{"compound": "ZnSO4", "space_group": "Cmcm, #63", "method": "r2SCAN+rVV10", "calculated band gap [eV]": 4.56}
{"compound": "MgSrP2O7", "space_group": "P2_1, #4", "method": "r2SCAN+rVV10", "energy above competing phases [meV/atom]": 37}
{"compound": "TaCeC2", "space_group": "Pmmn, #59", "method": "r2SCAN", "remark": "the magnetic order is undecided", "net moment [μB per atom]": 0.17}
{"compound": "SnSe, doped with 10^19.7 cm⁻³ Na, grown at 440 °C with anion share 1", "method": "VASP (PBEsol with hybrid band edges)", "remark": "in holes, at the solubility limit", "log10 of the doping limit per cm³": 19.90}
{"compound": "α-TaO5P", "method": "r2SCAN+rVV10", "calculated band gap [eV]": 4.44}
{"compound": "PtRhGe", "space_group": "Pnma, #62", "system": "(201) face", "method": "r2SCAN", "surface energy [J/m²]": 1.59}
{"compound": "NaTe2O4Cl", "space_group": "P4/mmm, #123", "method": "G₀W₀@r2SCAN", "calculated band gap by G0W0 [eV]": 1.55}
{"compound": "ordered W0.25Mo0.75Se2", "space_group": "P6_3/mmc, #194", "method": "r2SCAN+rVV10", "net moment [μB per atom]": 0.00}